First-principles data

| formula | symmetry | functional | remark | energy of mixing from Sn2Ge2SSe3 and Sn2Ge2STe3 in the Pm structure [meV/atom] |
|---|---|---|---|---|
| Sn2Ge2STe2Se | #6 | HSE | doubtful: it includes the strain energy of another functional's geometry | 17.34 |